compound	space group	case	theory	remark	result
monoclinic HfO2(-111) hydroxylated to 2.3 bridged and 2.3 terminal OH groups/nm²	-	C atom (bonded to 3 H and N; one of 8 alike) of intact adsorbed Zr(NMe2)4, coverage 0.76 per nm²	r²SCAN ΔSCF on r²SCAN+rVV10 geometries	not checked against measurements; at best metastable, as a reacted form is lower	ΔEB C 1s relative to Zr(NMe2)4 in the gas phase, C with 3 H and N neighbours, averaged over 8 atoms -0.81 eV; initial-state part of the C 1s shift (relative to C bonded to 3 H and N in gaseous Zr(NMe2)4, a mean over 8 such atoms) 0.37 eV; screening contribution to the C 1s CLS vs. C bonded to 3 H and N in gas-phase tetrakis(dimethylamido)zirconium, mean of 8 such atoms -1.18 eV
OH-terminated α-cristobalite SiO2(101) with 4.9 single Si-OH groups per nm²	-	band of the O-C stretch of CH3 bonded to O (mixed with the Hf-O stretch of O bonded to C and Hf; the highest in wavenumber of 3 such; one mode per cell) at the reacting site before the step O-Hf(OMe)3* → O-HfH(OMe)2* + H2C=O (earlier: Hf(OMe)4 monomer binds at O-H and loses OMe as MeOH), 1.6 nm² cell	r²SCAN+rVV10	not checked against measurements	per-cell infrared absorption intensity for light polarized normal to the surface 160 km/mol
dissociation of adsorbed N2O into adsorbed N2 and O on Cl-precovered Mo(110) (8.9 Cl atoms per nm²)	-	1.12 nm² cell	harmonic transition-state theory on rev-vdW-DF2	this method missed its lab check on clean surfaces' barriers; the layer rearranges into a higher form than its reference, and a lower one may exist; an adsorbed state may be short-lived; the barrier may be far too high, as the path may not begin at the reactant's lowest pose	lg(k_fwd/s⁻¹) at 200 °C 8.4; lg(k_fwd/s⁻¹) at 300 °C 9.2; lg(k_fwd/s⁻¹) at 400 °C 9.7
La on Ti's site in a stack of amorphous HfO2 between TiN(001) electrodes	-	0.7 Å from the electrode's outer plane at interface 1, at a site bonded to 5 N + 1 O, 8.6×10¹³ per cm²	r2SCAN meta-GGA	one site in one model; only its sign was checked against measurements	electron Schottky barrier shift (positive if the effective work function rises) -0.07 eV
formation of MoH(CH2CHCHCH2)2I from Mo(CH2CHCHCH2)2 and HI by gas-phase oxidative addition	-	-	PBE0-D3(BJ)//ωB97X-D3(BJ)	the same calculation in ωB97M-V missed its lab check on transition metals' reaction enthalpies; a species has a lower, rearranged form	ΔH of reaction at 298 K -180.9 kJ/mol
one N atom on free-standing monolayer 1H-MoS2 with two S vacancies, one in each face and as close as they can be	-	-	HSE06-D3(BJ) on r²SCAN+rVV10 geometries	r2SCAN+rVV10 missed the one such barrier measured; bonds of the sheet break open; only between two bound sites, not for getting free; leaving the opening costs more; partly strain, at r2SCAN+rVV10's lattice constant	energy barrier for passing through the sheet from the landing site 0.30 eV
β2(2×4) GaAs (001) slab with an otherwise bare surface	-	reaction AsHC(CH3)3* → AsH* + H* + CH2C(CH3)2(g) (β-hydride elimination; the group's β H atom goes to a surface Ga atom that is two bonds from its site) at a threefold atom at the trench's edge and the dimer atom that it bears (Ga-AsHC(CH3)3 and As-H), 2.55 nm² cell	r²SCAN+rVV10	the reference surface relaxed to a lower form	change in activation barrier due to zero-point energy -0.18 eV; ΔE_ZPE of the reaction, with the products at infinite separation -0.20 eV
CO–H bond-breaking step HCO* → CO* + H* on Al-terminated D023-ZrAl3(110)	-	-	harmonic transition-state theory on r²SCAN+rVV10//rev-vdW-DF2	the same calculation in rev-vdW-DF2 missed its lab check on barriers; the barrier may be too low, as DFT didn't follow the whole path	lg(k_fwd/s⁻¹) at 200 °C 2.4; lg(k_fwd/s⁻¹) at 300 °C 4.4; lg(k_fwd/s⁻¹) at 400 °C 5.8; lg(k_rev/s⁻¹) at 300 °C, site-normalised, unit coverages 4.8
Ga-Zn-O in the amorphous phase (Ga:Zn at. ratio 1:5)	-	O atom (bonded to 1 Ga and 3 Zn at 1.85 to 2.23 Å), defect-free, quenched sample 4	r2SCAN meta-GGA	such values missed their lab check; a learned potential made the glass	oxygen-17 quadrupolar coupling C_Q 3.90 MHz; EFG asymmetry parameter η 0.23
the aqueous cleavage of the Si-Ge bond of Si(GeH3)(OH)2-GeH3 (a cluster model of SiGe) by water	-	6 further explicit waters, in pure water, an alternative to the lowest path found, direct path with no adduct	ωB97M-V/SMD//B3LYP-D4	this method missed its lab check; ωB97M-V's barriers for Ge and SiGe are far above those from measured etch rates	ΔG‡(25 °C, largest rise from reactants or any earlier minimum) 74.5 kJ/mol
(111) surface of SrF2	-	reaction Sr(CF3COO)2* → Sr vacancy + Sr(CF3COO)2(g) at a top Sr atom (originally bonded to 7 F), 1.29 nm² cell	r²SCAN+rVV10	not checked against measurements	energy required for desorption of the etch product 6.01 eV
interstitial hydrogen in amorphous indium germanium oxide (In:Ge = 5:1)	-	155-atom sample no. 5	HISS	a learned potential made the glass; not checked against measurements	(+1/-1) transition level below the conduction band minimum (most stable site for each charge state, hydride only for charge -1) -0.72 eV; energy separation EC − ET for the +1/-1 transition between the lowest-energy sites of the two charge states -0.42 eV
Au(111) bearing 3.4 terrace F per nm²	-	etch step *AuF + *F → AuF2(g) (the Au is an adatom, and takes F from the terrace), 1.16 nm² cell	rev-vdW-DF2//r²SCAN+rVV10	not checked against measurements; its electronic state is in doubt; the open-shell product is less sure	maximum energy climb along the path through desorption, from any state to a later one 2.24 eV
Al substituting for Si at the coincidence interface of tetragonal WSi2(110) with Ta-terminated WC-type TaN(0001)	-	one solute atom per 0.71 nm², matched at 4:9 surface cells, rotated by 0.2°, TaN strained by 3.1% and 2.3%	RPBE	not checked against measurements; an idealized interface, with no sites tried inside the TaN	impurity segregation energy at the most favourable site with respect to a substitutional lattice site in bulk WSi2 (negative = exothermic) -0.16 eV
B migration (outward) at ZrSi2(021) (Si termination)	-	axes c < a < b, 1.6 B atoms/nm², from its most stable site 2.58 to 5.16 Å deep to that up to 2.58 Å deep	BEEF-vdW on rescaled rev-vdW-DF2 geometries	not checked against measurements; metastable, as a structure with a displaced host atom lies lower; the saddle leads to a state with a displaced host atom	overall electronic energy barrier (w/o ZPVE) 0.67 eV
clean Ge(100)-p(2×2) surface with asymmetric dimers	-	surface Ge atom (bonded to H and 3 Ge; 0.4 Å below the adsorbate-free surface's top heavy atom) beside the adsorbed product of the step NH3 → NH2* + H* (NH3 dissociates at a bond to H), coverage 0.78 per nm²	HSE06 ΔSCF on r²SCAN+rVV10 geometries	a 3p hole stands in for the 3d one; the product may have lower forms	Ge 3d5/2 BE (vs. E_vac of the adsorbate-free surface, one-point calibration to experiment) 33.98 eV; EB(Ge 3d5/2) − EB(substrate Ge 3d5/2) 0.16 eV
monoclinic zirconium dioxide	#14	(Cl_O–Hf_Zr) defect complex, charge 0, spin 1/2, on the O site with 3 Zr at a mean 2.09 Å, about C1 symmetry, nucleus: Cl with 1 Hf at 2.42 Å, 2 Zr at 2.44 to 2.59 Å and 3 O at 2.65 to 2.70 Å, part of the defect, 2.44 Å from the atom with the most spin	r²SCAN on HSE06 geometries	the isotropic part lacks core polarization; in a test radical the isotropic part was over 25% off the all-electron value	³⁵Cl isotropic HFCC -1.82 MHz; axial part b of the chlorine-35 hyperfine interaction (where A∥ = a + 2b) 0.35 MHz
Sn substituting for Ta in amorphous TaB2	-	mean over sites	r2SCAN meta-GGA	a learned potential made the glass	Bader charge on the Sn atom 0.80 e; volume enclosed by the zero-flux surfaces around Sn 14.9 Å³; on-site magnetic moment of Sn 0 μB; nearest-neighbour distance from Sn 2.30 Å
IGZO	#10	(O_i–O_i) defect complex, with its cations ordered, net spin 0 μB at charge +2 and 1 μB at charge +1, in a metastable form at charge +2	DD-r²SCAN	a lower electronic state was found; one charge is never the lowest (negative U); the pair isn't bound at some charges; such values missed their lab check	E(q = +2, Req of q = +1) − E(q = +2, Req of q = +2) 1.47 eV
elementary step cyclo[CH(SiI2)CHCHCHCH]* → (Cp)* + SiI2* on Si/Ti-terminated (131) C54-TiSi2 in the a < b < c axis convention	-	-	r²SCAN+rVV10//rev-vdW-DF2	not checked against measurements	ΔEr (each adsorbed species calculated separately) -0.67 eV
Ti-doped 4H-SiC (P6₃mc, 3.0×10²¹ cm⁻³, 6.25% of C sites substituted)	-	periodic array of neutral dopants, site beside 4 Si (quasi-cubic), at the undoped r2SCAN lattice, site symmetry m, no spin-orbit coupling	TASK on r²SCAN geometries	not checked against measurements; the structure may be peculiar to so small a cell	valence-band shift ΔEv relative to the undoped crystal, aligned at the host cores -0.281 eV; retained spectral weight at the valence band maximum (VBM) 73 %; titanium character of the valence band edge 2.6 %
amorphous In-Ga-Zn oxide (In:Ga:Zn = 5:1:6)	-	O atom (neighbours Zn at 1.91 Å (which has 4 O), Zn at 1.97 Å (5 O), Zn at 2.05 Å (5 O), In at 2.06 Å (5 O)), defect-free, quenched sample 5	LAK ΔSCF on r²SCAN geometries	not checked against measurements; a learned potential made the glass	O 1s BE shift vs. mean O BE of the defect-free film 0.15 eV
Al2SiO5 in the amorphous state	-	reaction Al-O + H2 → Al-H + H-O of one molecule with one Al-O bond, at one 1.74 Å bond picked as typical, with the attacked Al bonded to 4 O, and the leaving O to 3 Al at angles of 100° and 129° to the bond	rev-vdW-DF2 on r²SCAN+rVV10 geometries	the same calculation in r2SCAN+rVV10 missed its lab check on reaction energies; a learned potential made the glass; other bonds change too; the search is unsure in glasses with a metal; the attacked bond doesn't fully break	ΔE_rxn (vs. free molecule + empty glass, negative = favourable) 2.20 eV
the reaction Hf(N(CH3)2)3(Cp)* → Hf(cyclo[CCHCHCHCH])(N(CH3)2)3* + H* on Hf/N-terminated HfN(100)	-	-	RPBE//rev-vdW-DF2	the reactant is unbound in this method, so this means little	Ea from the adsorbed reactant 0.61 eV
decomposition of Si3H8* to SiH3SiHSiH3* + H* on Ni/Si-terminated NiSi(111) preloaded with 1.9 (Cp)/nm²	-	1.54 nm² cell	rev-vdW-DF2	this method missed its lab check on clean surfaces' barriers; the saddle has no imaginary mode on a rigid slab; getting through the layer probably has a higher barrier	Ea from the adsorbed reactant 0.06 eV; reverse barrier referenced to the products adsorbed separately 1.45 eV; ETS − E(gas-phase reactant) -0.54 eV
4H-silicon carbide	-	(Al_Si–Ge_Si) defect complex, on the hexagonal site of Si and the hexagonal site of Si, net spin 1 μB at charge 0 and 0 μB at charge -1	DD-r²SCAN	the pair isn't bound at some charges; such values missed their lab check	luminescence band width at 0 K for capture of an electron by the defect with charge 0 0.34 eV
amorphous In-Ga-Zn-O (In:Ga:Zn = 1:3:6)	-	O atom (bonded to 1 In, 1 Ga and 1 Zn; 2.94 Å from the defect) at interstitial H (charge -1; as H on metal; nearest metals Zn at 1.7 Å, Zn at 1.7 Å, Zn at 3.1 Å, Zn at 3.1 Å and Zn at 3.3 Å)	r2SCAN meta-GGA	not checked against measurements; a learned potential made the glass; usually not the lowest form at this charge; without the cell's charged background, about 0.2 eV higher per unit of positive charge; with the core hole its sign may differ	initial-state oxygen 1s core-electron binding energy minus its mean value in the film without defects -0.38 eV; O 1s binding energy shift in the initial-state approximation, relative to the same atom without the defect -0.02 eV
nitrided SiO2 film on a 4H-SiC(11-20) substrate	-	C atom (bonded to 1 H at 1.11 Å and 3 Si at 1.94 to 1.98 Å; bonded to the added H; 3.8 Å into the 4H-SiC from the interface) at interstitial H (charge +1; 4.8 Å into the 4H-SiC from the interface) in a stack	HSE06 ΔSCF	atoms' shifts narrowly missed their lab check; one small model of the interface	shift in the carbon 1s core-electron binding energy from its mean inside the pristine 4H-SiC 1.63 eV
Zr(0001)/w-Al0.75Y0.25N(0001)/Zr(0001) junction in short circuit	-	8 cation planes thick, ordered alloy with zigzag chains of the rarer cation, hcp Zr strained to fit the film, single domain	LDA on r²SCAN+rVV10 geometries	not checked against measurements; an interface reacted; a band edge is near the Fermi level in r2SCAN+rVV10, so carriers may spill into the film	out-of-plane E-field in the film (negative if depolarizing) 6.1 MV/cm
amorphous In-Ga oxide (In:Ga = 1:5)	-	In atom (bonded to 6 O; to 5 O without the defect; 3.19 Å from the defect) at interstitial H (charge -1; as a hydroxyl; nearest metals Ga at 2.4 Å, Ga at 2.7 Å, In at 2.7 Å, Ga at 2.8 Å and In at 3.2 Å)	r2SCAN meta-GGA	not checked against measurements; a learned potential made the glass; it may ionize in a larger cell; metals trap two of the electrons, and in HSE06 such forms are almost never as stable as charge +1; without the cell's charged background, about 0.2 eV higher per unit of positive charge; with the core hole its sign may differ	initial-state indium 1s core-electron binding energy minus its mean value in the film without defects -0.07 eV; In 1s binding energy shift in the initial-state approximation, relative to the same atom without the defect -0.25 eV
(001)-(2×1) surface of Si, clean away from the reaction site	-	reaction SiH2Cl* → SiHCl* + H* (decomposition of an adsorbed fragment; the group's H moves to a surface Si atom that is three or more bonds from its site, and its Si atom bonds to a surface Si atom that is two bonds from its site) at the two atoms of one dimer (Si-SiH2Cl and Si-Cl), 2.36 nm² cell	rev-vdW-DF2//r²SCAN+rVV10	not checked against measurements; a bare dimer is flat rather than buckled in some state; the reference surface relaxed to a lower form	reaction energy ΔE -0.28 eV
zinc oxide	#186	wurtzite structure, in compression along [2-1-10], other stresses relaxed	r2SCAN meta-GGA	-	elastic strain energy per atom under a compressive strain of 0.8% 0.3 meV atom⁻¹; elastic strain energy per atom under a compressive strain of 2% 1.8 meV atom⁻¹; elastic strain energy per atom under a compressive strain of 4% 7.3 meV atom⁻¹; elastic strain energy per atom under a compressive strain of 6% 16.9 meV atom⁻¹; elastic strain energy per atom under a compressive strain of 8% 31.1 meV atom⁻¹; elastic strain energy per atom under a compressive strain of 10% 50.4 meV atom⁻¹